Computed values

We ran r²SCAN on ScPtAl (Pnma) and found that its resistivity at 300 K of a square wire 8 nm wide in r2SCAN is 38.2 μΩ cm. We ran r²SCAN on FeB2 (Pmmn) and found that its resistivity at 300 K of a square wire 8 nm wide in r2SCAN is 46.9 μΩ cm. We ran r²SCAN on Tb$_{2}$MgCu$_{6}$Al$_{9}$ (P6/mmm) and found that its resistivity at 300 K of a square wire 8 nm wide in r2SCAN is 23.8 μΩ cm. We ran r²SCAN on Ca$_{2}$Cu$_{3}$Zn$_{8}$Al$_{6}$ (R$\bar{3}$m) and found that its resistivity at 300 K of a square wire 8 nm wide in r2SCAN is 36.2 μΩ cm. When TaNb6Al (R-3m) is calculated with r²SCAN, the resistivity at 300 K of a square wire 8 nm wide in r2SCAN is 48.7 μΩ cm. When AlB2-type DyGa$_{2}$ is calculated with r²SCAN, the resistivity at 300 K of a square wire 8 nm wide in r2SCAN is 38.7 μΩ cm. We ran r²SCAN on C49 ZrSi$_{2}$ and found that its resistivity at 300 K of a square wire 8 nm wide in r2SCAN is 32.6 μΩ cm. When Ti$_{2}$Zn$_{2}$N (P$\bar{3}$m1) is calculated with r²SCAN, the resistivity at 300 K of a square wire 8 nm wide in r2SCAN is 34.1 μΩ cm. We ran r²SCAN on HfTi5O6 (P-62m) and found that its resistivity at 300 K of a square wire 8 nm wide in r2SCAN is 78.2 μΩ cm. We ran r²SCAN on LaSi$_{2}$ (P6/mmm) and found that its resistivity at 300 K of a square wire 8 nm wide in r2SCAN is 33.0 μΩ cm. We ran r²SCAN on YCuSi$_{2}$ (Cmcm) and found that its resistivity at 300 K of a square wire 8 nm wide in r2SCAN is 37.2 μΩ cm. When LiRh$_{2}$As (Fm$\bar{3}$m) is calculated with r²SCAN, the resistivity at 300 K of a square wire 8 nm wide in r2SCAN is 54.3 μΩ cm. We ran r²SCAN on HfBeBC (P$\bar{3}$m1) and found that its resistivity at 300 K of a square wire 8 nm wide in r2SCAN is 51.3 μΩ cm. When ordered Ta$_{0.5}$Nb$_{2.5}$Sn (P$\bar{4}$m2) is calculated with r²SCAN, the resistivity at 300 K of a square wire 8 nm wide in r2SCAN is 156.9 μΩ cm. We ran r²SCAN on Dy$_{2}$HfRu$_{3}$ (P4/mmm) and found that its resistivity at 300 K of a square wire 8 nm wide in r2SCAN is 14.6 μΩ cm. We ran r²SCAN on Y$_{6}$ZrN$_{7}$ (R$\bar{3}$) and found that its resistivity at 300 K of a square wire 8 nm wide in r2SCAN is 58.0 μΩ cm. When MgZr3N4 (Pm-3m) is calculated with r²SCAN, the resistivity at 300 K of a square wire 8 nm wide in r2SCAN is 25.7 μΩ cm. When Hf$_{2}$O (Pnnm) is calculated with r²SCAN, the resistivity at 300 K of a square wire 8 nm wide in r2SCAN is 39.9 μΩ cm. When SrGaSn (P3m1) is calculated with r²SCAN, the resistivity at 300 K of a square wire 8 nm wide in r2SCAN is 107.9 μΩ cm. We ran r²SCAN on Sc$_{2}$NiCu (Fm$\bar{3}$m) and found that its resistivity at 300 K of a square wire 8 nm wide in r2SCAN is 23.9 μΩ cm. We ran r²SCAN on SrCo$_{2}$Al$_{9}$ (P6/mmm) and found that its resistivity at 300 K of a square wire 8 nm wide in r2SCAN is 24.0 μΩ cm. When YTe2S (Cmcm) is calculated with r²SCAN, the resistivity at 300 K of a square wire 8 nm wide in r2SCAN is 25.9 μΩ cm. When rock-salt TiC (Fm$\bar{3}$m) is calculated with r²SCAN, the resistivity at 300 K of a square wire 8 nm wide in r2SCAN is 31.8 μΩ cm. When Ni5SiTe2 (I4/mmm) is calculated with r²SCAN, the resistivity at 300 K of a square wire 8 nm wide in r2SCAN is 32.1 μΩ cm. When Sc$_{3}$Mg$_{7}$N$_{2}$ (P$\bar{3}$m1) is calculated with r²SCAN, the resistivity at 300 K of a square wire 8 nm wide in r2SCAN is 21.6 μΩ cm and the product of density and phonon-limited resistivity at 300 K is 36.0 μΩ cm g/cm³. We ran r²SCAN on Zr$_{4}$B$_{6}$S (P$\bar{6}$m2) and found that its resistivity at 300 K of a square wire 8 nm wide in r2SCAN is 32.0 μΩ cm. We ran r²SCAN on Ti$_{5}$Cd$_{4}$C$_{3}$ (R$\bar{3}$m) and found that its resistivity at 300 K of a square wire 8 nm wide in r2SCAN is 21.6 μΩ cm. We ran r²SCAN on KNaTaWO$_{6}$ (R3m) and found that its resistivity at 300 K of a square wire 8 nm wide in r2SCAN is 40.6 μΩ cm. We ran r²SCAN on Hf$_{2}$Si$_{3}$ (Pmmn) and found that its resistivity at 300 K of a square wire 8 nm wide in r2SCAN is 33.5 μΩ cm. We ran r²SCAN on RbAg$_{3}$Au$_{2}$ (P6/mmm) and found that its resistivity at 300 K of a square wire 8 nm wide in r2SCAN is 14.2 μΩ cm. We ran r²SCAN on Sc$_{8}$Bi$_{7}$Se (Fm$\bar{3}$m) and found that its resistivity at 300 K of a square wire 8 nm wide in r2SCAN is 55.6 μΩ cm. We ran r²SCAN on ordered CuIn$_{1.5}$Al$_{0.5}$ (P$\bar{4}$m2) and found that its resistivity at 300 K of a square wire 8 nm wide in r2SCAN is 16.9 μΩ cm.